{"formula": "Sr4Mn6O18I", "sg": "I23", "xc": "PBE+U", "cell parameter a [Å]": 9.261}
{"formula": "NbO10SbTa2", "sg": "Pmm2", "xc": "GGA-PBEsol", "remark": "without LO-TO splitting", "highest-frequency Γ mode without LO–TO splitting [cm^-1]": 861}
{"formula": "ordered AlSe0.5S0.5", "sg": "P-6m2", "xc": "PBE+D3(BJ)", "V/N [Å³ per atom]": 22.9}
{"formula": "Hf2Zr3C5", "sg": "R-3m", "case": "-0.5% biaxial strain in the (10-10) plane", "xc": "PET-OMat-S (machine-learned potential)", "V/N [Å³ per atom]": 12.8}
{"formula": "CrAlO2Cl2", "sg": "Pmm2", "case": "+1.5% uniaxial strain along [010]", "xc": "rev-vdW-DF2", "V/N [Å³ per atom]": 15.5}
{"formula": "H6LaO6Y", "sg": "P-6", "xc": "HSE06", "computed direct band gap [eV]": 5.597}
{"formula": "ordered Mg0.5Zn0.5S0.5Se0.5", "sg": "Pmm2", "case": "-1% strain applied along the [001] axis", "xc": "PET-OMat-S (machine-learned potential)", "strain energy per atom [meV per atom]": 0.274, "uniaxial normal stress (compression negative) [GPa]": -0.384}
{"formula": "Ba3O7Ti2", "sg": "Fmm2", "xc": "AM05", "effective mass of electrons [mₑ]": 1.04}